{"compound": "hydroxylated α-cristobalite SiO2(101) (single silanols, 4.9 OH/nm²)", "system": "reaction Y-O-H* + SiH(NMe2)3 → Y-O-SiH(NMe2)2* + HNMe2 (next cycle's ligand exchange; following O-H* + YCp3 → O-Y(C5H5)2* + CpH and then O-Y(C5H5)2* + H2O → O-Y(C5H5)(OH)* + CpH and then O-Y(C5H5)(OH)* + H2O → O-Y(OH)2* + CpH; the grafted Y is bonded to three O and one OH of the surface), computational cell spanning 1.63 nm^2", "method": "r²SCAN+rVV10", "remark": "a surface group had already gained or lost an atom, unlike in the equation; the reference surface relaxed to a lower form; the starting fragment isn't quite the equation's", "change in zero-point energy from the adsorbed initial state to the transition state [eV]": -0.05, "ΔZPE (separated reactants → transition state) [eV]": -0.04, "ΔZPE of adsorption prior to reaction [eV]": 0.01, "ΔZPE (separated reactants → separated products) [eV]": 0.04}